crystal & symmetry & case & functional & remark & highest zone-center phonon frequency [cm⁻¹] \\
\hline
Na2GeN2 & I4/mmm & +0.75% biaxial strain in the (100) plane & CHGNet 0.3.0 (machine-learned potential) & without LO-TO splitting & 820 \\
TiTeSe$_{2}$S$_{2}$ & P$\bar{1}$, triclinic & ε$_{biax}$ = +2.4% in the (100) plane & rVV10 & without LO-TO splitting & 287 \\
Sr$_{2}$ZnAl$_{6}$ & C2/m, monoclinic & - & PET-MAD-S 1.6 (machine-learned potential) & without LO-TO splitting & 335 \\
Au$_{2}$CaSnS$_{3}$Te & Cm, monoclinic & - & PET-MAD-S 1.6 (machine-learned potential) & without LO-TO splitting & 365 \\
MnPt$_{2}$ & Immm, orthorhombic & - & hybrid DFT (HSE06) & not the ground state; without LO-TO splitting & 207 \\
LiRuF6 & P312 & - & hybrid DFT (HSE06) & without LO-TO splitting & 675 \\
MgHg$_{3}$S$_{4}$ & P$\bar{4}$3m, cubic & - & PET-MAD-S 1.6 (machine-learned potential) & without LO-TO splitting & 328 \\
Sc2Ag3 & I4/mmm & at 5 GPa & hybrid DFT (HSE06) & without LO-TO splitting & 250 \\